[G₀W₀@r²SCAN (with r²SCAN's spin-orbit coupling added)] monoclinic GaAlO₃: computed lowest direct energy gap at the G0W0 level including spin–orbit interaction = 6.35 eV, computed Eg,dir − Eg (G0W0+SOC) = 0.13 eV
[G₀W₀@r²SCAN (with r²SCAN's spin-orbit coupling added)] AgCd₂GaTe₄ (No. 121): computed lowest direct energy gap at the G0W0 level including spin–orbit interaction = 1.43 eV, computed Eg,dir − Eg (G0W0+SOC) = 0.00 eV
[G₀W₀@r²SCAN (with r²SCAN's spin-orbit coupling added)] tetragonal BiOBr (No. 129): computed lowest direct energy gap at the G0W0 level including spin–orbit interaction = 3.47 eV, computed Eg,dir − Eg (G0W0+SOC) = 0.29 eV
[G₀W₀@r²SCAN (with r²SCAN's spin-orbit coupling added)] Ga2Te3 (Cc): computed lowest direct energy gap at the G0W0 level including spin–orbit interaction = 1.57 eV, computed Eg,dir − Eg (G0W0+SOC) = 0.14 eV
[G₀W₀@r²SCAN (with r²SCAN's spin-orbit coupling added)] Sc₃InS₆ (No. 146): computed lowest direct energy gap at the G0W0 level including spin–orbit interaction = 3.13 eV, computed Eg,dir − Eg (G0W0+SOC) = 0.39 eV
[G₀W₀@r²SCAN (with r²SCAN's spin-orbit coupling added)] RbSbTeO₆ (No. 149): computed lowest direct energy gap at the G0W0 level including spin–orbit interaction = 5.83 eV, computed Eg,dir − Eg (G0W0+SOC) = 0.13 eV
[G₀W₀@r²SCAN] chalcopyrite BeSiP₂: computed lowest direct energy gap at the G0W0 level including spin–orbit interaction = 2.11 eV, computed Eg,dir − Eg (G0W0+SOC) = 0.00 eV
[G₀W₀@r²SCAN (with r²SCAN's spin-orbit coupling added)] In₃AsS₃ (No. 8): computed lowest direct energy gap at the G0W0 level including spin–orbit interaction = 1.57 eV, computed Eg,dir − Eg (G0W0+SOC) = 0.06 eV